## NH3 on amorphous Al2O3 with 7.2 OH/nm², associative (non-dissociative) adsorption at 0.90 nm⁻²
r2SCAN+rVV10 results
remark: one small patch, and a learned potential made the glass; the surface is metastable, as it has a lower form
substrate deformation energy E_def,sub: 0.42 eV
adsorbate distortion energy: 0.01 eV
interaction energy between the distorted adsorbate and distorted surface: -1.66 eV
E_ads,nl (nonlocal dispersion part of the adsorption energy): -0.13 eV
ΔZPVE upon adsorption: 0.13 eV
largest harmonic wavenumber of the adsorbed species: 3573 cm^-1

## SiMe3(NMe2) adsorbed on hydroxylated monoclinic ZrO2(-111), with 4.5 bridging OH per nm², associative (non-dissociative) adsorption at 0.75 nm⁻²
r2SCAN+rVV10 results
remark: a bond of the surface opens
substrate deformation energy E_def,sub: 0.39 eV
adsorbate distortion energy: 0.31 eV
interaction energy between the distorted adsorbate and distorted surface: -1.67 eV
E_ads,nl (nonlocal dispersion part of the adsorption energy): -0.59 eV

## adsorbed SiF2 on unpassivated Ge(100) with a p(2×2) buckled-dimer reconstruction, associative (non-dissociative) adsorption at 0.78 nm⁻²
r2SCAN+rVV10 results
substrate deformation energy E_def,sub: 0.85 eV
adsorbate distortion energy: 0.02 eV
interaction energy between the distorted adsorbate and distorted surface: -2.90 eV
E_ads,nl (nonlocal dispersion part of the adsorption energy): -0.18 eV
ΔZPVE upon adsorption: 0.06 eV
largest harmonic wavenumber of the adsorbed species: 899 cm^-1

## HNMe2 adsorbed on fluorinated wurtzite ZnO(10-10), with 11.9 F per nm², associative (non-dissociative) adsorption at 0.75 nm⁻²
r2SCAN+rVV10 results
remark: the surface is metastable, as it has a lower form; a bond of the surface opens
substrate deformation energy E_def,sub: 0.90 eV
adsorbate distortion energy: 0.04 eV
interaction energy between the distorted adsorbate and distorted surface: -2.49 eV
E_ads,nl (nonlocal dispersion part of the adsorption energy): -0.18 eV

## acetylacetone (enol) adsorbed on fluorinated monoclinic HfO2(-111), with 18.3 F per nm², associative (non-dissociative) adsorption at 0.76 nm⁻²
r2SCAN+rVV10 results
remark: the surface is metastable, as it has a lower form; a bond of the surface opens
substrate deformation energy E_def,sub: 2.22 eV
adsorbate distortion energy: 1.13 eV
interaction energy between the distorted adsorbate and distorted surface: -4.87 eV
E_ads,nl (nonlocal dispersion part of the adsorption energy): -0.32 eV

## Sn(NMe2)4 adsorbed on Si(111), with one CH3 on each top Si atom, associative (non-dissociative) adsorption at 0.87 nm⁻²
r2SCAN+rVV10 results
substrate deformation energy E_def,sub: 0.00 eV
adsorbate distortion energy: 0.02 eV
interaction energy between the distorted adsorbate and distorted surface: -0.55 eV
E_ads,nl (nonlocal dispersion part of the adsorption energy): -0.42 eV

## CF2 on F-functionalized α-cristobalite SiO2(101) (4.9 F per nm²), associative (non-dissociative) adsorption at 0.61 nm⁻²
r2SCAN+rVV10 results
remark: at best metastable, as a reacted form is lower in r2SCAN+rVV10
substrate deformation energy E_def,sub: 0.01 eV
adsorbate distortion energy: 0.00 eV
interaction energy between the distorted adsorbate and distorted surface: -0.26 eV
E_ads,nl (nonlocal dispersion part of the adsorption energy): -0.11 eV
ΔZPVE upon adsorption: 0.02 eV
largest harmonic wavenumber of the adsorbed species: 1230 cm^-1

## HfCp2Cl2 adsorbed on bare Ru(0001), associative (non-dissociative) adsorption at 0.99 nm⁻²
r2SCAN+rVV10 results
remark: at best metastable, as a reacted form is lower in r2SCAN+rVV10
substrate deformation energy E_def,sub: 0.11 eV
adsorbate distortion energy: 2.02 eV
interaction energy between the distorted adsorbate and distorted surface: -4.24 eV
E_ads,nl (nonlocal dispersion part of the adsorption energy): -1.22 eV

## RuO4 adsorbed on clean cubic TaN(100) (distorted), associative (non-dissociative) adsorption at 0.65 nm⁻²
r2SCAN+rVV10 results
remark: partly dissociated, with a bond stretched by over 18%; the thin slab distorts; the surface is metastable, as it has a lower form; a bond of the surface opens
substrate deformation energy E_def,sub: 5.37 eV
adsorbate distortion energy: 11.07 eV
interaction energy between the distorted adsorbate and distorted surface: -28.57 eV
E_ads,nl (nonlocal dispersion part of the adsorption energy): -0.34 eV
ΔZPVE upon adsorption: 0.03 eV
largest harmonic wavenumber of the adsorbed species: 764 cm^-1

## SiCl4 adsorbate on the (110) face of fluorinated rutile TiO2, 5.2 terminal F/nm² and 5.2 bridging F/nm², associative (non-dissociative) adsorption at 0.87 nm⁻²
r2SCAN+rVV10 results
remark: the surface is metastable, as it has a lower form
substrate deformation energy E_def,sub: 0.01 eV
adsorbate distortion energy: 0.00 eV
interaction energy between the distorted adsorbate and distorted surface: -0.39 eV
E_ads,nl (nonlocal dispersion part of the adsorption energy): -0.30 eV
ΔZPVE upon adsorption: 0.01 eV
largest harmonic wavenumber of the adsorbed species: 619 cm^-1

## C2H6 adsorbed on Si0.5Ge0.5(100)-(2×1), with one Cl on each dimer atom, coverage 0.82 per nm², intact
r2SCAN+rVV10 results
remark: one random arrangement of the alloy
substrate deformation energy E_def,sub: 0.00 eV
adsorbate distortion energy: 0.00 eV
interaction energy between the distorted adsorbate and distorted surface: -0.16 eV
E_ads,nl (nonlocal dispersion part of the adsorption energy): -0.11 eV

## Hf(NMe2)4 adsorbed on bare NiAl(110), associative (non-dissociative) adsorption at 1.08 nm⁻²
r2SCAN+rVV10 results
substrate deformation energy E_def,sub: 0.51 eV
adsorbate distortion energy: 3.09 eV
interaction energy between the distorted adsorbate and distorted surface: -6.00 eV
E_ads,nl (nonlocal dispersion part of the adsorption energy): -1.09 eV